First-principles data

* C on Si's site near the interface of nitrided SiO2 on 4H-SiC(11-20), 4H-SiC side of interface 2, depth 3.7 Å, site with 4 C neighbors: hybrid DFT (HSE06) (remark: one site in one model; shallow levels aren't counted) most stable charge state from the VBM to the CBM of 4H-SiC 0.00 e